Computed values

Crystal & Symmetry & Case & Functional & Remark & Result \\
\hline
CdZnTe2 & Pmm2 & - & GW (G0W0@r2SCAN) & - & theoretical energy gap 1.89 eV \\
Ta2Pb & I4/mmm & -3.6% biaxial strain in the (110) plane, other dimensions held & PBEsol & - & theoretical energy gap 0.00 eV \\
CuAgAl$_{2}$Br$_{8}$ & C2 & - & PET-OMat-S (machine-learned potential) & - & modulus of rigidity (Hill average) 3.65 GPa; Young's modulus (Voigt–Reuss–Hill average) 8.95 GPa; highest zone-center phonon frequency of the computed cell 392.0 cm^-1; ν$_{H}$ 0.228; aggregate compressional wave velocity V$_{P}$ 1.729 km s⁻¹; v$_{t}$ (polycrystal) 1.027 km s⁻¹ \\
In$_{4}$LaY & F-43m & - & HSEsol & without LO-TO splitting & top zone-centre optical mode 209 cm^-1 \\